Computed values

molybdenum in Im$\bar{3}$m, free-standing 1.12 nm thick (110) film, 5 atomic layers thick, top surface covered by an ordered hydrogen overlayer at 7.1 atoms nm⁻², T = 300 K, current ∥ [1$\bar{1}$$\bar{1}$] by PBEsol on rescaled r2SCAN geometries (remark: not checked against measurements) → ballistic conductance per width 18.0 G₀/nm, ballistic conductance per cross-sectional area 1.26 ×10¹⁵ S/m², ratio to the bulk's ballistic conductance per area 0.976, ratio to the bulk's conductivity (at the same constant relaxation time) 0.674, ratio to the clean film's ballistic conductance (along the same crystal direction) 0.887
Si vacancy on Ni/Si-terminated fluorite NiSi2(331), most stable termination, unreconstructed by RPBE + transition-state theory with r2SCAN vibrations (remark: the same calculation in r2SCAN missed its lab check on pure metals' adatoms; this ideal face wouldn't be stable in equilibrium) → log10 of the defect's own diffusion coefficient in cm²/s at 300 °C (along [-110]) -9.1
an adlayer of Cp on Al/Ir-terminated IrAl(110), 1.02 nm² cell by rev-vdW-DF2 → work function (1.0 per nm²) 4.51 eV, mean Bader charge per adsorbate (1.0 per nm²) -0.38 e, work function (2.0 per nm²) 4.03 eV, mean Bader charge per adsorbate (2.0 per nm²) -0.83 e, work function (3.9 per nm²) 3.96 eV, mean Bader charge per adsorbate (3.9 per nm²) -0.46 e
amorphous In-Zn oxide (In:Zn = 1:2), In atom (bonded to 4 O and 1 H; to 5 O without the defect; 2.13 Å from the defect) at interstitial H (charge -1; as H on metal; nearest metals Zn at 1.7 Å, Zn at 1.8 Å, In at 2.1 Å, Zn at 3.1 Å and Zn at 3.7 Å) by LAK on r2SCAN geometries (remark: such values missed their lab check, which had only other elements; a learned potential made the glass; usually not the lowest form at this charge) → quadrupole coupling C_Q of ¹¹⁵In 247 MHz
hydroxylated monoclinic HfO2(-111), with 2.3 terminal OH and 2.3 bridging OH per nm², C atom (in C6H17HfN2O; bonded to 2 H, N and C; one of 2 alike) of the adsorbed product of the step O-Hf(NEtMe)3* + H2O → O-Hf(NEtMe)2(OH)* + HNEtMe (earlier: Hf(NEtMe)4 binds at O-H and loses NEtMe as HNEtMe), coverage 0.76 per nm² by HSE06 ΔSCF on r2SCAN+rVV10 geometries (remark: not checked against measurements; the product may have lower forms) → core-level C 1s binding-energy shift (relative to C bonded to 2 H, N and C in gaseous Hf(NEtMe)4) -0.06 eV
H/Si(001)-(2×1) surface, reaction SiH3CH3(g) + H* → SiH2CH3* + H2(g) (exchange with a surface group; the two bonds swap partners) at a surface Ge atom next to Si, simulation cell of area 2.36 nm² by HSE06-D3(BJ)//r2SCAN+rVV10 (remark: not checked against measurements) → adsorption energy before reaction (negative if bound) -0.35 eV, reaction energy (from the separated reactants to the separated products) -0.44 eV
first intermediate in the aqueous cleavage of the Si-O bond of Si(OH)2F-OH by HF with H3O⁺, 3 further explicit waters, etchant at 1 mol/L, its parts already together, associative path; at this point: adduct by ωB97M-V/SMD//B3LYP-D4 → Si-O Wiberg bond order (bond to the leaving group) 0.64, intrinsic atomic orbital charge on the central Si 1.97 e, intrinsic atomic orbital charge on the leaving O -0.85 e
amorphous ternary oxide containing indium and zinc in a mole ratio of 1 to 3, O atom (neighbours Zn at 1.95 Å (which has 4 O), Zn at 2.07 Å (4 O), Zn at 2.08 Å (4 O), In at 2.11 Å (5 O); 2.44 Å from the defect) at an O vacancy (charge 0; the missing O was bonded to 3 In and 1 Zn; nearest metals In at 2.0 Å, In at 2.0 Å, In at 2.7 Å, Zn at 2.7 Å and Zn at 2.9 Å), 1 eV broadening applied, energy calibrant: measured ZnO peak by r2SCAN with a full core hole (remark: not checked against measurements; a learned potential made the glass; it may ionize in a larger cell) → peak cross-section of the O K-edge absorption (1st of 2 peaks) 1.34 Mb, peak cross-section of the O K-edge absorption (2nd of 2 peaks) 0.41 Mb